{"compound": "4H-SiC:Sn (P63mc, 0.781% of Si sites, [Sn] = 3.8×10²⁰ cm⁻³)", "system": "periodic array of neutral dopants, site beside 4 C (hexagonal), at the undoped r2SCAN lattice, site symmetry 3m, no spin-orbit coupling", "method": "DFT (r2SCAN)", "remark": "not checked against measurements; another form is close in energy, and other methods may prefer it", "number of free carriers per dopant in the host's bands": 0.00}
{"compound": "the reaction HCOOH* → CHOH* + O* on Mo(110) precovered with 6.2 O per nm²", "system": "1.12 nm² cell", "method": "optB88-vdW//rev-vdW-DF2", "remark": "the same calculation in rev-vdW-DF2 missed its lab check on clean surfaces' barriers; the layer rearranges into a higher form than its reference, and a lower one may exist; the barrier may be too high, as the path starts above the reactants' lowest state", "activation barrier from the adsorbed reactant [eV]": 0.35}
{"compound": "IGZO (InGaZnO4)", "space_group": "#10", "system": "W–vacancy defect pair (W_In–V_Ga), Ga and Zn ordered in rows, charge +1, spin 1/2, on the In site with 6 O at a mean 2.19 Å, about C1 symmetry, nucleus: O with 2 Ga at 1.88 to 1.91 Å and 1 Zn at 2.00 Å, 2.59 Å from the atom with the most spin", "method": "hybrid DFT (HSE06)", "remark": "not fully relaxed", "net p spin on the atom (in its PAW sphere) [electrons]": 0.032}
{"compound": "coherent rutile TiO2/HfO2 multilayer with periodic (100) stacking", "system": "3 and 1 cation planes in turn, stress-free, space group P2, the ideal rutile cell's axes", "method": "DFT (PBEsol)", "remark": "not checked against measurements; undoped rutile TiO2 comes out much too soft", "mean polar displacement of Ti along a [Å]": 0.000, "mean polar displacement of Ti along b [Å]": 0.000, "mean polar displacement of Ti along c [Å]": 0.149}
{"compound": "the reaction SiI3CH3* → SiI2CH3* + I* on Si-terminated NbSi2(10-12)", "method": "rev-vdW-DF2", "remark": "this method missed its lab check", "energy of the transition state relative to the gas-phase reactant [eV]": -0.58}
{"compound": "parallel bilayer of ZrS2 on H-MoTe2 in AbA CaB stacking", "system": "sites lettered from the bottom, anions in capitals, strained to a common lattice", "method": "rev-vdW-DF2", "remark": "not checked against measurements; rough, as the gap is nearly or fully closed", "electrostatic potential step (vacuum above minus below) [mV]": -417.4, "interlayer shear mode of rigid layers [cm-1]": 10.7, "interlayer breathing mode of rigid layers [cm-1]": 32.3}
{"compound": "the sublimation Zn2(C8H18NO)2(Et)2(s) → Zn2(C8H18NO)2(Et)2(g) (C8H18NO has SMILES CC(CN(C)C)C(C)(C)[O-])", "system": "molecular crystal, space group P21/c, 2 formula units per primitive cell", "method": "rev-vdW-DF2", "remark": "this method missed its lab check on differences between like compounds", "change in zero-point energy on sublimation [kJ/mol]": -2.3}
{"compound": "clean Cu(100) single-crystal surface", "system": "ordered monolayer of the thiol C12H26S (R-SH → RS* + ½ H2, R = dodecyl), 5.26 molecules per nm², 2 per cell", "method": "optB88-vdW on rev-vdW-DF2 geometries", "remark": "this kind of calculation missed its lab check; without the metal adatoms that real thiolates bind; such changes were mostly too negative; noisy by about 0.05 eV", "change in work function on coating [eV]": -1.74}
{"compound": "electron-impact cracking of ScH2 gas to ScH⁺ + H + 2e⁻", "method": "PBE0-D3(BJ)//ωB97X-D3(BJ)", "remark": "not checked against measurements", "thermochemical threshold energy at 0 K [eV]": 8.95}
{"compound": "rhodium aluminide (RhAl)", "space_group": "#221", "system": "interstitial C (C_i) diffusion, under 1 bar each of CH4 and H2, as if the solution stayed dilute and no compound formed", "method": "PBEsol + harmonic transition-state theory on rescaled r2SCAN geometries and vibrations", "remark": "not checked against measurements", "log10 of the permeability in atoms/(m s) (100 °C)": -48.1, "log10 of the permeability in atoms/(m s) (400 °C)": -14.3, "log10 of the permeability in atoms/(m s) (800 °C)": 1.7}
{"compound": "Si-O bond-breaking step in wet etching of SiO2 (modeled by the Si(OH)3-OSiH3 cluster) by liquid water", "system": "6 further explicit waters, in pure water, associative path", "method": "r2SCAN-D4/SMD//B3LYP-D4", "remark": "this method missed its lab check", "Gibbs energy of the reactant complex relative to the separated reactants (25 °C) [kJ/mol]": 0.7, "Gibbs energy of the first intermediate relative to the separated reactants (adduct, 25 °C) [kJ/mol]": 61.6, "Gibbs energy of the second intermediate relative to the separated reactants (adduct, 25 °C) [kJ/mol]": 66.3, "Gibbs energy of the product complex relative to the separated reactants (25 °C) [kJ/mol]": 14.8}
{"compound": "anatase TiO2", "space_group": "I41/amd", "system": "interstitial Cu, in the lowest form on its migration path", "method": "DFT (r2SCAN)", "remark": "not checked against measurements", "relaxation volume (charge +2, Fermi level at the valence band top) [Å³]": 7.7, "relaxation volume (charge +2, Fermi level at the conduction band bottom) [Å³]": 6.6}
{"compound": "activated complex for carbon diffusion into the (100) face of CoSi terminated by cobalt and silicon", "system": "1.3 C atoms/nm², between its most stable site on the surface and that up to 2.15 Å deep", "method": "rev-vdW-DF2", "height of C above the clean surface's top atoms [Å]": -0.98, "distance from C to the nearest Co [Å]": 1.88, "distance from C to the nearest Si [Å]": 1.99, "Bader charge of C [e]": -1.50}
{"compound": "Si(100) 2×1 with both atoms of every dimer bearing one F", "system": "etch step (*Si)SiF3 → *SiF + SiF2(g) (SiF2 leaving; once the site has reacted with 2 F2; Ge in place of one of the site's Si neighbours), 1.18 nm² cell", "method": "RPBE//r2SCAN+rVV10", "remark": "not checked against measurements", "reaction energy (to the adsorbed products, before desorption) [eV]": 1.74}
{"compound": "RhCp(CO)2 adsorbed on Rh(111) precovered with 5.7 CO per nm²", "system": "1.57 nm² cell", "method": "optB88-vdW//rev-vdW-DF2", "remark": "the same calculation in rev-vdW-DF2 missed its lab check on clean surfaces", "adsorption energy (negative if bound) [eV]": -3.47}
{"compound": "nitrogen incorporated in place of oxygen in an amorphous In-Zn-O network (In-to-Zn ratio of 1 to 3)", "system": "at an O site originally bonded to Zn at 1.95 Å, Zn at 1.98 Å, Zn at 2.01 Å, In at 2.22 Å", "method": "hybrid DFT (HSE06)", "remark": "a learned potential made the glass; not checked against measurements, and a related check on crystals missed; a single hole may be bound too weakly; one site in one model", "effective correlation energy U [eV]": -0.18}